Computed values

According to TASK, SnAs<sub>4</sub>Se<sub>7</sub> (P-3m1, trigonal) has a hole effective mass m<sub>h</sub>* harmonically averaged over directions of 0.370 m₀.
According to r²SCAN, K4H2ClBr (P2/m) (remark: doubtful) has a hole effective mass m<sub>h</sub>* harmonically averaged over directions of 3.648 m₀.
At the GGA-PBEsol level, ordered Cs<sub>0.25</sub>Rb<sub>0.75</sub>I<sub>2</sub> (Cm, monoclinic) (remark: doubtful) shows a hole effective mass m<sub>h</sub>* harmonically averaged over directions of 0.238 m₀.
According to r²SCAN, Ag<sub>2</sub>GaBSSe<sub>3</sub> (P1, triclinic) has a hole effective mass m<sub>h</sub>* harmonically averaged over directions of 0.758 m₀, a highest zone-center phonon frequency of the computed cell of 595.8 1/cm and an enthalpy of mixing ΔH<sub>mix</sub> from the C2 end members Ag<sub>2</sub>B<sub>2</sub>SSe<sub>3</sub> and Ag<sub>2</sub>Ga<sub>2</sub>SSe<sub>3</sub> of 0.117 meV/atom.